First-principles data

harmonic transition-state theory on rev-vdW-DF2 predicts that OH* → H* + O* on the Si-terminated PtSi(011) surface (b < a < c setting) (remark: this method missed its lab check on barriers) has a log10 of the forward rate constant in s⁻¹ (200 °C) of -2.8, a log10 of the forward rate constant in s⁻¹ (300 °C) of -0.2 and a log10 of the forward rate constant in s⁻¹ (400 °C) of 1.7.